First-principles data

SevenNet-l3i5 (machine-learned potential) predicts that PbPtO4 (space group P2/m) (constrained to the SnPtO4 lattice) has a G_VRH of 51.56 GPa, a polycrystalline Young's modulus (Hill) of 141.5 GPa, a ν (Hill average) of 0.372, an isotropic aggregate VP of 4.863 km/s, a transverse wave speed cT in a polycrystalline solid of 2.192 km/s and a θD^el of 321.2 K.
r2SCAN gives CaCo2Sn7 (space group I4/mmm) an enthalpy of formation of -0.1 eV atom⁻¹.
PET-MAD-S 1.6 (machine-learned potential) gives Ag3Pd3Sn2 (space group R3m) a G_VRH of 20.92 GPa, a polycrystalline Young's modulus (Hill) of 59.12 GPa, a c11 of 169.9 GPa, a c12 of 94.77 GPa, a c13 of 75.36 GPa and a c33 of 186.3 GPa.
HSE06 gives NbRu4Al3 (space group I41/amd) (remark: doubtful: it includes the strain energy of another functional's geometry) an enthalpy of formation of -0.9 eV atom⁻¹.
RPA@PBEsol predicts that Mn4Fe3Ni (space group Fmmm) (remark: doubtful: it includes the strain energy of another functional's geometry) has an enthalpy of formation of 0.1 eV atom⁻¹.
HSE06 gives Cd2As2O7 (space group P-1) a calculated bandgap of 3.6 eV.
r2SCAN predicts that Fe4Ni5 (space group I4/m) (10 GPa) has an average volume per atom of 11 A^3/atom.
MACE-MPA-0 (machine-learned potential) gives rutile VO2 (space group P42/mnm) (-3% uniaxial strain along [110]) a strain-induced change in total energy of 9.037 meV atom⁻¹ and a uniaxial normal stress (compression negative) of -9.507 GPa.
rVV10 predicts that C2CuN2Se2 (space group P21/c) (constrained to the C2HgN2Se2 lattice) has a total magnetic moment per atom of 0.1 μB/atom.
SevenNet-0 (machine-learned potential) predicts that GdPtPO (space group P4/nmm) (remark: doubtful: it relaxed to a cell whose proportions differ from the given one's by over 8%) has an average volume per atom of 17 A^3/atom.
DD-PBE0 gives BaSrRhH5 (space group Imm2) (+2.4% [100] uniaxial strain, lateral dimensions fixed) a calculated bandgap of 0.9 eV.
r2SCAN predicts that PdAl6 (space group P4/mmm) has an average volume per atom of 17 A^3/atom.